Calculated properties

crystal; space group; case; theory; remark; result
Ta2N; P-3m1; random distribution of B on the N sublattice, 12.1 defects per 100 lattice sites, i.e. 36% of the N sublattice; DFT (PBEsol); -; Fermi-level DOS per atom 0.34 states/(eV atom)
amorphous Si3N4 surface with 4.3 NH2 nm⁻² and 4.3 NH nm⁻²; -; reaction N-H* + SiH2(NEt2)2 → N-SiH(NEt2)2* + H2 (SiH2(NEt2)2 = bis(diethylamino)silane), 2.33 nm² supercell, gas pressure 10 Pa; transition-state theory on HSE06-D3(BJ)//r2SCAN+rVV10; "r2SCAN+rVV10 missed its lab check on sticking probabilities; its edge-sharing tetrahedra may be unusually reactive; one patch of a glass that a learned potential made; the slab has a lower form; with estimated vibrations"; "log10 of the net rate per site in s⁻¹ at 150 °C, for this reaction in the absence of competing ones -7.0; log10 of the net rate per site in s⁻¹ at 250 °C, for this reaction in the absence of competing ones -6.2; log10 of the net rate per site in s⁻¹ at 350 °C, for this reaction in the absence of competing ones -5.6; log10 of the net rate per site in s⁻¹ at 450 °C, for this reaction in the absence of competing ones -5.2"